Calculated properties

Crystal & Symmetry & System & Theory & Remark & E − E(R-3 ordering) [meV per atom] \\
\hline
CuAlF6 & P3 & - & optPBE-vdW & doubtful: it includes the strain energy of another functional's geometry & -3.008 \\
CdIn2SiO6 & R3, no. 146 & R3 configuration, 38% heteroatomic pairs & HSE & - & 13.39 \\